trigonal CaCdNi5Zn5 in P3m1 / PBEsol (remark: doubtful: the cell and its end members may not have kept one structure) / energy of mixing ΔE_mix (reference states: Ca2Ni5Zn5 and Cd2Ni5Zn5, both in space group P-3m1): 2.280 meV per atom